Task: estimate the r²SCAN+U result for a statistically disordered mixed crystal of Mg(Ti0.75Cr0.25)2O4 (#1).
Answer: energy of mixing 6.8 meV per atom, interaction parameter Ω 0.127 eV per shared site, D_calc 4.02 g cm⁻³ and relative volume of mixing ΔV_mix/V_Vegard -0.2 %

Q: What does r2SCAN give for the Bi1 S2 Sc1(10-11) surface (#166) (terminated by half a layer of Bi over S)?
A: The mean in-plane tensile surface stress is 0.6 N/m.

Q: What does r²SCAN with HSE06 band edges give for a substitutional Li impurity at the Zn site (Li_Zn) in Al1 As1 Se1 Zn1 (#160) (in the growth that favours it most) (remark: further charges may be stable)?
A: The formation energy ΔE_f with the Fermi level at the center of the bandgap is 0.34 eV.

Q: What does r²SCAN+rVV10 with HSE06 band edges give for a substitutional Si impurity at the Ti site (Si_Ti) in 1T-titanium disulfide (#164) (in the growth that favours it most)?
A: The charge-state +2 formation energy (E_F at the VB maximum) is 1.30 eV, the charge-state +1 formation energy (E_F at the VB maximum) is 1.54 eV, the charge-state 0 formation energy (E_F at the VB maximum) is 0.81 eV, the charge-state -1 formation energy (E_F at the VB maximum) is 1.49 eV and the charge-state -2 formation energy (E_F at the VB maximum) is 2.06 eV.

Task: estimate the r²SCAN with HSE06 band edges result for a substitutional Mg impurity at the Sc site (Mg_Sc) in calcite-type scandium borate (remark: further charges may be stable).
Answer: FWHM at 300 K of the luminescence from electron capture by a centre of charge 0 0.84 eV

Q: What does r²SCAN with HSE06 band edges give for a Hg antisite on the Mg site (Hg_Mg) in ordered Mg0.5Hg0.5SiP2 (#82) (in the growth that favours it most)?
A: The formation energy ΔE_f with the Fermi level at the center of the bandgap is 0.05 eV.

Task: estimate the r2SCAN result for the (100) facet of breyite (calcium metasilicate) (terminated by O (out of CaO) over O, Ca (out of CaO) and SiO, from the bulk band edges).
Answer: E_vac − E_CBM 2.22 eV

Task: estimate the r2SCAN result for Nb2 Pt3 (#71).
Answer: density of states at the Fermi level with spin-orbit coupling 0.57 per eV per atom and SOC-corrected cohesive energy 6.34 eV atom⁻¹